DFT results

Ti2W in I4/mmm (-1.5% biaxial strain in the (001) plane) was studied in SevenNet-0 (machine-learned potential), where its elastic strain energy equals 4.117 meV atom⁻¹ and its ⟨σ_∥⟩ (tension positive) equals -2.734 GPa.
Within PBEsol+D3(BJ), BeZn2STe2 in P63mc (+3% biaxial strain in the (11-20) plane) is found to have an elastic strain energy of 15.79 meV atom⁻¹ and a ⟨σ_∥⟩ (tension positive) of 3.784 GPa.
Within r2SCAN, LiTaIrAl in F-43m (+3% biaxial strain in the (001) plane) is found to have an elastic strain energy of 21.89 meV atom⁻¹ and a ⟨σ_∥⟩ (tension positive) of 7.972 GPa.
Zn3Al in C2/m (-2% biaxial strain in the (010) plane) was studied in HISS (remark: doubtful: the k-mesh, or the interpolation on it, may be too coarse), where its elastic strain energy equals 2.028 meV atom⁻¹ and its ⟨σ_∥⟩ (tension positive) equals -1.076 GPa.
Within MS-PBEl, chalcopyrite CuBSe2 in I-42d (-1.5% uniaxial strain along [110]) is found to have an elastic strain energy of 2.062 meV atom⁻¹ and a uniaxial stress (+ tensile, − compressive) of -2.226 GPa.
YBi3O4Se2 in Amm2 (+0.5% biaxial strain in the (001) plane) was studied in PET-MAD-S 1.6 (machine-learned potential), where its elastic strain energy equals 0.597 meV atom⁻¹ and its ⟨σ_∥⟩ (tension positive) equals 1.032 GPa.
ZnSnSb2 in I-42d (-3% uniaxial strain along [110]) was studied in SOGGA, where its elastic strain energy equals 5.942 meV atom⁻¹ and its uniaxial stress (+ tensile, − compressive) equals -2.115 GPa.
ScGa2AlN4 in Amm2 (+1.5% uniaxial strain along [100], other dimensions held) was studied in mBEEF, where its elastic strain energy equals 2.702 meV atom⁻¹ and its uniaxial stress (+ tensile, − compressive) equals 5.295 GPa.
Within r2SCAN, B-type Y2O3 (+2.25% uniaxial strain along [100], other dimensions held) is found to have an elastic strain energy of 4.265 meV atom⁻¹ and a uniaxial stress (+ tensile, − compressive) of 4.331 GPa.
orthorhombic tridymite (SiO2) in C2221 (+0.8% uniaxial strain along [100]) was studied in PBEsol, where its elastic strain energy equals 0.165 meV atom⁻¹ and its uniaxial stress (+ tensile, − compressive) equals 0.450 GPa.
Within r2SCAN+D3(BJ), LaH2I in R-3m (+4.5% shear strain between [11-20] and [1-100]) is found to have an elastic strain energy of 4.895 meV atom⁻¹ and a shear stress of 1.678 GPa.
CsVOBrCl3 in P1 (-2% biaxial strain in the (100) plane) was studied in OFR2, where its elastic strain energy equals 1.482 meV atom⁻¹ and its ⟨σ_∥⟩ (tension positive) equals -0.391 GPa.